Simulation summary

## the aqueous cleavage of the Sn-O bond of Sn(CH3)(OH)2-OSn(OH)2CH3 (a cluster model of a tin-oxo resist) by H3PO4, 3 further explicit waters, etchant at 1 mol/L, a path on which the metal first binds the new group
ωB97M-V/SMD//B3LYP-D4 results
remark: this method missed its lab check; no saddle was found, so a constrained structure stands in for it; includes the metal's uptake of water; the metal may hold too few waters; forms with a further bridge, which can be much lower, were left out
electronic energy of the second saddle point (Sn-O breaking) relative to the separated-reactant asymptote: -95.9 kJ/mol

## the aqueous cleavage of the Ta-O bond of TaO(OH)2-OTaO(OH)2 (a cluster model of Ta2O5) by HF, 2 further explicit waters, etchant at 1 mol/L, a path on which the metal first binds the new group
ωB97M-V/SMD//B3LYP-D4 results
remark: this method missed its lab check; the vibrations don't confirm a saddle; includes the metal's uptake of water; the metal may hold too few waters; forms with a further bridge, which can be much lower, were left out
electronic energy of the second saddle point (Ta-O breaking) relative to the separated-reactant asymptote: -95.9 kJ/mol

## aqueous Cd–S oxidation reaction between H₂O₂ and the Cd(OH)(H₂O)₂–SH molecular cluster model of CdS, stepwise oxidation mechanism, 3 additional explicit waters, etchant concentration 1 mol/L
ωB97M-V/SMD//B3LYP-D4 results
remark: this method missed its lab check; probably too high, as this functional overestimates saddles with a long O-O bond; includes the metal's uptake of water; the metal may hold too few waters
Eel(TS2) − Eel(separated reactants) for S-O bond formation, Cd-S and O-O bond cleavage and H transfer: 50.2 kJ/mol